tetragonal Au3Hf5 (space group P4/mmm, tetragonal), applied [110]–[001] shear of +4.5%
functional: GGA-PBEsol
density of states N(E) averaged over approximately E_F ± 0.2 eV: 0.693 states/eV per atom
E_strained − E_unstrained: 8.733 meV atom⁻¹
shear stress: 3.388 GPa

cubic AuNaKRbF6 (space group F-43m, cubic)
functional: PBEsol+SOC
density of states N(E) averaged over approximately E_F ± 0.2 eV: 0.914 states/eV per atom

rock-salt indium phosphide (space group Fm-3m, cubic)
functional: HSE06 hybrid DFT
density of states N(E) averaged over approximately E_F ± 0.2 eV: 0.417 states/eV per atom
mean Fermi velocity ⟨v_F⟩: 8.241 10⁵ m/s

cubic Cd4FeHf (space group F-43m, cubic)
functional: mBEEF
remark: not the ground state
magnetic moment per atom: 0.25 Bohr magnetons per atom

monoclinic NbLi3S2Se2 (space group Cc, monoclinic)
functional: GGA-PBEsol
formation enthalpy: -1.04 eV/atom

rhombohedral HfSeBr2 (space group R3m, rhombohedral)
functional: MACE-MPA-0 (machine-learned potential)
softest optical mode frequency at q = 0 (negative if unstable): 85.66 1/cm

rhombohedral Ni2AgIO6 (space group R3, rhombohedral)
functional: GGA-PBEsol
remark: not the ground state
bulk modulus B_0: 140 GPa

hexagonal Rh6NdGe4 (space group P-6m2, hexagonal), under an applied pressure of 8 GPa
functional: r2SCAN meta-GGA
change in cell volume: -3.707 %

H4MnAs3NS6 (space group R3), +2.25% biaxial strain in the (0001) plane, other dimensions held
functional: HSE06 hybrid DFT
effective mass of electrons: 1.01 mₑ

tetragonal AlCu2Ti (space group P4/mmm, tetragonal)
functional: r2SCAN meta-GGA
density of states N(E) averaged over approximately E_F ± 0.2 eV: 0.475 states/eV per atom
mean Fermi velocity ⟨v_F⟩: 5.885 10⁵ m/s
spin polarization near the Fermi level: 10.47 %
Voigt–Reuss–Hill shear modulus: 73.66 GPa
VRH Young's modulus: 187.9 GPa
elastic stiffness c11: 213.8 GPa

β-indium monoselenide (space group P6_3/mmc, hexagonal), under an applied pressure of 0.5 GPa
functional: HSE06+D3
change in cell volume: -2.436 %

indium vanadate-III, under an applied pressure of 10 GPa
functional: HSE06 hybrid DFT
calculated E_g: 4.79 eV

cubic AgPdTi2 (space group Fm-3m, cubic)
functional: GGA-PBEsol
remark: without LO-TO splitting
highest-frequency Γ mode without LO–TO splitting: 207 1/cm

Sc5Zn4Al (space group P4/mmm)
functional: WC
atomic volume: 18.2 Å3/atom

orthorhombic Pb4SSeTe2 (space group Imma, orthorhombic), Imma-ordered, unlike-pair fraction 62%
functional: GFN1-xTB (tight binding)
S-wave velocity of the polycrystalline material: 2.286 km/s
Debye temperature from elastic constants: 251.4 K

tetragonal NaHSe (sodium hydrogen selenide) (space group P4mm, tetragonal)
functional: HSE06+D3(BJ)
remark: doubtful: it includes the strain energy of another functional's geometry
formation enthalpy: -0.59 eV/atom
measured: NaHSe (II, R-3m): formation enthalpy = -27.8 kcal/mol

Ti3Si (space group Cmcm)
functional: GGA-PBEsol
density of states N(E) averaged over approximately E_F ± 0.2 eV: 0.747 states/eV per atom

tetragonal Ni2KSe2 (space group I4/mmm, tetragonal), with the lattice vectors of KNi2S2
functional: r2SCAN meta-GGA
density of states N(E) averaged over approximately E_F ± 0.2 eV: 0.981 states/eV per atom
Voigt–Reuss–Hill shear modulus: 26.16 GPa
VRH Young's modulus: 70.66 GPa
elastic stiffness c11: 126.1 GPa
elastic stiffness c12: 61.70 GPa
elastic stiffness c13: 65.38 GPa

orthorhombic Al2Hg2FeMn3 (space group Fmmm, orthorhombic)
functional: HSE06 hybrid DFT
calculated E_g: 0.00 eV

cubic RuW2Ta (space group Fm-3m, cubic)
functional: GGA-PBEsol
bulk modulus B_0: 292 GPa

hexagonal H4MnNBr3 (space group P6_3, hexagonal), with the lattice vectors of H4FeNBr3
functional: PBEsol+DMFT
largest local d moment surviving at long times in the paramagnet: 4.851 μ_B
instantaneous d-shell moment (maximum over sites): 4.866 μ_B

rhombohedral Cu4Pt3 (space group R3m, rhombohedral)
functional: GGA-PBEsol
atomic volume: 13.2 Å3/atom

tetragonal Rh2PuSi2 (space group I4/mmm, tetragonal), +3% equibiaxial strain in (100), other strain components zero
functional: HSE06 hybrid DFT
remark: not the ground state
magnetic moment per atom: 1.08 Bohr magnetons per atom

Pb2CdSnTe4 (space group I4/mmm)
functional: PET-MAD-S 1.6 (machine-learned potential)
atomic volume: 32.7 Å3/atom